formula	method	remark	reaction energy (each species adsorbed separately) [eV]
reaction Ru(CH3C(CH)C(CH2)CH3)* → Ru* + CH3C(CH)C(CH2)CH3* on Ru/Si-terminated CsCl-type RuSi(110)	rev-vdW-DF2	this method puts whole depositions too far uphill	0.93